PBEsol on HSE06 geometries run on corundum (aluminum oxide), C interstitial defect, charge +1, spin 1/2, about C1 symmetry, nucleus: Al with 5 O at 1.80 to 2.06 Å and 1 C at 1.86 Å, 1.86 Å from the atom with the most spin (remark: this charge is never the stable one; the isotropic part lacks core polarization) finished: isotropic ²⁷Al HFCC = -11.0 MHz, ²⁷Al anisotropic hyperfine constant b (A∥ = a + 2b) = 2.85 MHz
HSE run on wurtzite aluminum nitride [P63mc, No. 186], native Al interstitial, charge 0, spin 1/2, about Cs symmetry, nucleus: Al with 3 N at 1.89 to 1.94 Å and 1 Al at 2.30 Å, with the most spin (remark: the isotropic part lacks core polarization) finished: isotropic ²⁷Al HFCC = 155 MHz, ²⁷Al anisotropic hyperfine constant b (A∥ = a + 2b) = 14.7 MHz